We ran r2SCAN + T-matrix and Boltzmann transport on In-site Fe in indium gallium zinc oxide (space group R3m) (ordered structure, charge state +1, 4 unpaired electrons, free-carrier scattering neglected, defect concentration 1 × 10²⁰ cm⁻³) (remark: this method missed its lab check on dopants that give free carriers; the defect's scattering is probably a little low; leaves out scattering by the defect's spin or reorientation; the change in the bonds probably reaches beyond the atoms calculated; the real, disordered material conducts heat much less well) and found that its mean defect scattering rate of 0.5 THz phonons is 0.041 ns⁻¹, its mean defect scattering rate of 1 THz phonons is 0.65 ns⁻¹, its mean defect scattering rate of 1.5 THz phonons is 3.4 ns⁻¹, its mean defect scattering rate of 2 THz phonons is 11 ns⁻¹, its mean defect scattering rate of 3 THz phonons is 47 ns⁻¹ and its mean defect scattering rate of 4 THz phonons is 70 ns⁻¹.